compound; space group; system; functional; remark; theoretical VBM–CBM gap [eV]
MgHg6Se5Te2; #160; -; r²SCAN+rVV10+SOC; doubtful: so small a gap may close between the k-points; 0.06
GaB4As3PSb; #1; under uniaxial strain of -1.6% in the [100] direction; HSE; -; 1.46
Ba2Sn3O8; #12; (001) plane strained biaxially by +1.5%, remaining dimensions unchanged; r²SCAN+D3(BJ)-ATM; -; 2.76
Hf2TiSiC4; #156; under an applied pressure of 4 GPa; PBE0; -; 2.28
Ti4IrPt; #123; -; r²SCAN-L; -; 0.00
B2PAs; I-42d; -1.5% uniaxial strain along [110]; GGA-PBEsol; -; 0.97
Ir2PdIn3; #123; -; SCAN; -; 0.00
NbTiGe; #139; -; HSE12s; -; 0.00
NbSiC; #129; -; HISS; -; 0.00
Zn4Hg2Se4TeS; Cm; -; mBJ; -; 0.91
AgBO2; C2/m; -; rev-vdW-DF2; -; 1.71
Ba2YAsO6; #225; -; DD-RSH-CAM; -; 6.74